Calculated properties

GGA-PBEsol gives Ta on Al's site paired with one Al vacancy in tetragonal tantalum trialuminide (Al3Ta) [I4/mmm] (tetragonal D0_22-ordered, space group I4/mmm (No. 139)) (remark: the same calculation in r2SCAN missed its lab check on diffusion in compounds) an effective formation energy (stoichiometric crystal at 300 °C) of 2.62 eV. r²SCAN gives an adsorbed Lu atom on Lu/Si-terminated LuSi(001) (CrB structure) (ideal bulk-truncated surface) (remark: not checked against measurements; uses lower magnetic states in which it wasn't relaxed; this ideal face wouldn't be stable in equilibrium) an effective formation energy (against the bulk, stoichiometric crystal at 300 °C) of 1.64 eV. RPBE gives Al on Hf's site paired with one Hf vacancy in orthorhombic HfAl [Cmcm] (remark: the same calculation in r2SCAN missed its lab check on diffusion in compounds; its lowest form is Al vacancy plus 2 × Al on Hf's site) an effective formation energy (stoichiometric crystal at 300 °C) of 3.62 eV. RPBE predicts that surface V_Si on RhSi(001) (MnP prototype, Si termination) (bulk-truncated surface, most stable termination) (remark: not checked against measurements; this ideal face wouldn't be stable in equilibrium) has an effective formation energy (against the bulk, stoichiometric crystal at 300 °C) of -0.37 eV. GGA-PBEsol predicts that Al on Pt's site paired with one Pt vacancy in cubic PtAl [P213] (remark: the same calculation in r2SCAN missed its lab check on diffusion in compounds) has an effective formation energy (stoichiometric crystal at 300 °C) of 3.74 eV. GGA-PBEsol gives the V adatom on Si-terminated C40 VSi2(10-11) (top atoms shifted to the lowest form found in the cut's own cell) (remark: not checked against measurements; its lowest form is V on Si's site plus Si adatom; uses lower magnetic states in which it wasn't relaxed; this form of the face wouldn't be stable in equilibrium) an effective formation energy (against the bulk, stoichiometric crystal at 300 °C) of 1.11 eV. GGA-PBEsol gives the Si adatom on the Si-terminated (211) surface of CuAl2-type Ta2Si (lowest-energy surface reconstruction found within the (1×1) cell) (remark: not checked against measurements; this form of the face wouldn't be stable in equilibrium) an effective formation energy (against the bulk, stoichiometric crystal at 300 °C) of -0.14 eV. GGA-PBEsol predicts that interstitial Y in Al2Y [Fd-3m] (remark: not checked against measurements; its lowest form is Y on Al's site plus Al interstitial) has an effective formation energy (stoichiometric crystal at 300 °C) of 4.60 eV and a binding energy (positive if they attract) (Y on Al's site and Al interstitial) of 0.78 eV. GGA-PBEsol predicts that Si vacancy in Rh2Si [Pnma] (remark: the same calculation in r2SCAN missed its lab check on diffusion in compounds) has an effective formation energy (stoichiometric crystal at 300 °C) of 1.71 eV. GGA-PBEsol gives Zr-Al divacancy in Zr4Al3 [P6/mmm] (remark: the same calculation in r2SCAN missed its lab check on diffusion in compounds) an effective formation energy (stoichiometric crystal at 300 °C) of 4.14 eV. r²SCAN gives Pd-Si divacancy in Pd2Si [P-62m] (remark: this method missed its lab check on diffusion in compounds; may depend on the cell's size; the crystal distorts easily, so it may depend on the cell) an effective formation energy (stoichiometric crystal at 300 °C) of 2.23 eV. r²SCAN predicts that the Al vacancy on Al-terminated D513 Ni2Al3(10-10) (ideal cut, lowest-energy termination) (remark: not checked against measurements) has an effective formation energy (against the bulk, stoichiometric crystal at 300 °C) of 0.89 eV. GGA-PBEsol predicts that an Al self-interstitial (Al_i) in cubic PdAl [P213] (remark: not checked against measurements; its lowest form is Al on Pd's site plus Pd interstitial) has an effective formation energy (stoichiometric crystal at 300 °C) of 3.84 eV. GGA-PBEsol gives V_Si at the Hf/Si-terminated C49 HfSi2(001) surface (ideal bulk-truncated surface) (remark: not checked against measurements; this ideal face wouldn't be stable in equilibrium) an effective formation energy (against the bulk, stoichiometric crystal at 300 °C) of 1.05 eV. r²SCAN gives Ti on Al's site paired with one Al vacancy in Al2Ti [Cmmm] (with the a axis shorter than b) (remark: this method missed its lab check on diffusion in compounds; uses lower magnetic states in which it wasn't relaxed) an effective formation energy (stoichiometric crystal at 300 °C) of 2.82 eV. GGA-PBEsol predicts that the Al vacancy (V_Al) in orthorhombic Al3Ni [Pnma] (remark: the same calculation in r2SCAN missed its lab check on diffusion in compounds) has an effective formation energy (stoichiometric crystal at 300 °C) of 1.59 eV. r²SCAN predicts that the Pt adatom on Al-terminated fluorite PtAl2(111) (bulk-truncated surface, most stable termination) (remark: not checked against measurements; a lower form of the defect may exist) has an effective formation energy (against the bulk, stoichiometric crystal at 300 °C) of 1.24 eV. RPBE predicts that the Cu vacancy (V_Cu) in tetragonal copper dialuminide (CuAl2) [I4/mcm] (remark: the same calculation in r2SCAN missed its lab check on diffusion in compounds) has an effective formation energy (stoichiometric crystal at 300 °C) of 0.77 eV. GGA-PBEsol gives Li_ad on Al/Li-terminated L1_2-Al3Li(110) (lowest-energy surface reconstruction found within the (1×1) cell) (remark: not checked against measurements; this form of the face wouldn't be stable in equilibrium) an effective formation energy (against the bulk, stoichiometric crystal at 300 °C) of -0.12 eV. GGA-PBEsol predicts that the Ni adatom on the Ni/Si-terminated L1_2 Ni3Si(111) surface (ideal bulk-truncated surface) (remark: not checked against measurements; uses lower magnetic states in which it wasn't relaxed) has an effective formation energy (against the bulk, stoichiometric crystal at 300 °C) of 1.32 eV. r²SCAN gives the Si atom adsorbed on Pt-terminated Pt2Si(101) (I4/mmm phase) (bulk-truncated surface, most stable termination) (remark: not checked against measurements; this ideal face wouldn't be stable in equilibrium) an effective formation energy (against the bulk, stoichiometric crystal at 300 °C) of 1.04 eV. GGA-PBEsol predicts that the Al vacancy on Al-terminated D023 Al3Zr(110) (bulk-truncated surface, most stable termination) (remark: not checked against measurements) has an effective formation energy (against the bulk, stoichiometric crystal at 300 °C) of 0.71 eV. r²SCAN gives Nb on Al's site paired with one Al vacancy in tetragonal niobium trialuminide (Al3Nb) [I4/mmm] (tetragonal D0_22-ordered, space group I4/mmm (No. 139)) (remark: this method missed its lab check on diffusion in compounds; uses lower magnetic states in which it wasn't relaxed) an effective formation energy (stoichiometric crystal at 300 °C) of 3.55 eV. r²SCAN predicts that Al on La's site paired with one La vacancy in cubic Al2La [Fd-3m] (remark: this method missed its lab check on diffusion in compounds) has an effective formation energy (stoichiometric crystal at 300 °C) of 3.10 eV.